HSE06@PBE predicts that a freestanding sheet of indium(II) selenide (InSe) (double layer, interlayer rotation 180°, Se at the In top site) has a calculated minimum vertical band gap of 1.717 eV.
SevenNet-0 (machine-learned potential) gives trigonal In₂SbAs in P3m1, trigonal (2:2 superlattice) an average volume per atom of 33.0 Å³ per atom.
DFT (PBE) gives Li2VS2 in Fmm2 (remark: doubtful: it includes the strain energy of another functional's geometry) a heat of formation of -0.90 eV atom⁻¹.
DFT (PBEsol) gives trigonal AgAu in P3m1, trigonal (4:4 superlattice) an average volume per atom of 16.8 Å³ per atom.
SevenNet-0 (machine-learned potential) predicts that orthorhombic In₂AlGaAs₂P₂ in Pmm2, orthorhombic (2:2 superlattice) has an average volume per atom of 24.8 Å³ per atom.
HSEsol predicts that a freestanding sheet of GeScSbSe₄ (double layer, interlayer rotation 180°, Se–Se eclipsed across the interface) (remark: doubtful: the step to a band edge, which was taken from another method's bands, may not hold here) has a valence band maximum below the vacuum level of 5.04 eV.
r2SCAN meta-GGA gives hexagonal TiMoGe₂ in P6̄m2, hexagonal a density of states N(E) averaged over approximately EF ± 0.4 eV of 0.585 states/eV per atom.
LDA (VWN) gives a freestanding sheet of MoSTe (parallel bilayer, Te-on-S stacking) (remark: doubtful: the gap is so narrow that the bands may be crossed or inverted) a calculated minimum vertical band gap of 0.419 eV.
DFT-LDA gives a sheet of GaSe (two layers, parallel, Se over a hollow) a CBM depth below vacuum of 4.37 eV.
rev-vdW-DF2 predicts that a freestanding sheet of cobaltous iodide (CoI₂) has a density of states N(E) averaged over approximately EF ± 0.2 eV of 0.874 states/eV per atom, a spin polarization ratio near the Fermi energy of 99.10 % and a maximum local spin moment of 0.893 μB.
DFT (PBE) gives orthorhombic HgZnSeTe in Pmm2, orthorhombic a calculated VBM–CBM gap of 0.00 eV.
r2SCAN meta-GGA gives monoclinic magnesium metastannate (MgSnO₃) in Cm, monoclinic (remark: doubtful: it includes the strain energy of another functional's geometry) a heat of formation of -2.25 eV atom⁻¹.
DFT-LDA predicts that trigonal HfZrCN in P3m1, trigonal (2:2 superlattice) has a calculated VBM–CBM gap of 0.00 eV.
PET-MAD-S 1.6 (machine-learned potential) predicts that trigonal InGaB₂P₂Sb₂ in P3m1, trigonal (1:1 superlattice) has a bulk elastic modulus of 82 GPa.
r²SCAN+D4 predicts that monoclinic InZnSiN₃ in Cc, monoclinic has a directionally averaged hole effective mass (harmonic mean) of 0.812 m_0.
GLLB-SC predicts that SiGeTeS3 in P1 (1 + 1 superlattice) (remark: doubtful) has a directionally averaged hole effective mass (harmonic mean) of 1.683 m_0.
PBE+D3(BJ) gives a freestanding sheet of indium sesquitelluride (In₂Te₃) (2L, θ = 0°, Te aligned over a deeper Te atom) an E_vac − EF of 5.19 eV.
PBE+D3(BJ) predicts that a freestanding sheet of hafnium(IV) selenide (HfSe₂) (bilayer, parallel stacking, Se over Se) has a CBM depth below vacuum of 5.05 eV.
DFT (PBE) gives tetragonal Ga₂AsP in P4̄m2, tetragonal (3:3 superlattice) a Voigt–Reuss–Hill shear modulus of 45.77 GPa, a Young's modulus (Voigt–Reuss–Hill average) of 112.4 GPa, a Poisson's ratio (Voigt–Reuss–Hill average) of 0.228, a Vickers hardness predicted by an empirical model of 6.912 GPa, a polycrystalline longitudinal elastic wave velocity vl of 5.323 km s⁻¹ and a polycrystalline transverse sound velocity of 3.162 km s⁻¹.
DFT (PBEsol) gives monoclinic SnGeSeS in Cm, monoclinic (2:2 superlattice) a ρ of 5.345 g/cm³, an avg. NN distance rNN of 2.605 Å, a length of lattice vector a of 5.740 Å, a b-axis length of 5.697 Å, a lattice parameter c of 11.49 Å and an angle β between the conventional lattice vectors a and c of 90.83 deg.
DFT (PBE) gives orthorhombic Ba₃SrBiSb in Imm2, orthorhombic (1:1 superlattice) an avg. distance from Sb to its 9 NNs of 3.703 Å.
MACE-MPA-0+D3(BJ) (machine-learned potential) predicts that tetragonal Sr₆SnGeO₂ in P4/mmm, tetragonal (1:1 superlattice) has a heat of formation of -1.61 eV atom⁻¹.
In experiments on Al0.5In0.5N (alloy, wurtzite, P63mc), the optical gap is 2.56 eV (film, sputtered on sapphire, degenerate n-type 10^20-10^21 cm-3, Burstein-Moss shifted). PBE+D3(BJ) predicts that orthorhombic InAlN₂ in Pmc2₁, orthorhombic has a calculated VBM–CBM gap of 1.43 eV.
PBE+D3(BJ) gives a freestanding sheet of platinum(IV) selenide (PtSe₂) (2L, θ = 0°, Se aligned over a deeper Se atom) a valence band maximum below the vacuum level of 4.79 eV.
PBE+D3(BJ) gives a sheet of InTe (two layers, parallel, Te over In) a length of lattice vector a of 4.301 Å, an avg. NN distance rNN of 2.816 Å, a separation of the outermost nuclei along the surface normal of 14.28 Å and an interlayer separation d (center to center) of 8.699 Å.
HSE06 hybrid DFT gives a freestanding sheet of moly disulfide (MoS₂) (double layer, interlayer rotation 180°, S–S eclipsed across the interface) a valence band maximum below the vacuum level of 6.14 eV.
PBE+D3(BJ) predicts that monoclinic TaWS₂Se₂ in Pm, monoclinic has a density of states N(E) averaged over approximately EF ± 0.4 eV of 0.424 states/eV per atom.
SevenNet-l3i5 (machine-learned potential) predicts that ZnGeAsP in I212121 (1 + 1 superlattice) has an average volume per atom of 21.9 Å³ per atom.
PET-OMat-S (machine-learned potential) gives rhombohedral Ni₂SeS in R3m, rhombohedral (1:1 superlattice) a Voigt–Reuss–Hill shear modulus of 48.99 GPa, a Young's modulus (Voigt–Reuss–Hill average) of 128.0 GPa, an elastic stiffness c11 of 180.2 GPa, an elastic stiffness c12 of 63.40 GPa, an elastic stiffness c13 of 83.37 GPa and an elastic stiffness c33 of 169.8 GPa.
PBE+D3(BJ) gives a freestanding sheet of tungsten(IV) selenide (WSe₂) (double layer, interlayer rotation 180°, Se–Se eclipsed across the interface) a valence band maximum below the vacuum level of 5.07 eV.
PET-MAD-S 1.6 (machine-learned potential) gives tetragonal In₂PSb in P4̄m2, tetragonal an elastic stiffness c44 of 32.03 GPa, a maximum phonon frequency at Γ (simulation cell) of 279.4 cm^-1, a Poisson's ratio (Voigt–Reuss–Hill average) of 0.299, a Vickers hardness predicted by an empirical model of 3.683 GPa, a polycrystalline longitudinal elastic wave velocity vl of 4.012 km s⁻¹ and a polycrystalline transverse sound velocity of 2.149 km s⁻¹.
DFT (PBE) gives Co2Pt3Ni3 in Pmmm a net magnetic moment μ of 0.88 μB/atom.